r²SCAN run on W4B3 [#12] finished: formation energy from the elements = -0.23 eV per atom
r2SCAN+rVV10 run on Hf4AlP [I422], (211) surface finished: surface energy γ = 2.32 J/m²
the study of a defect (r2SCAN, against HSE06's band edges) run on AlAg2BS4 [#82], interstitial hydrogen atom (H_i) finished: ΔH_f of the defect at E_F = E_VBM + E_g/2 in its most favorable growth limit = 1.76 eV
DD-r2SCANH with spin-orbit coupling run on ScGaO3 [C2/m] finished: computed energy band gap = 6.57 eV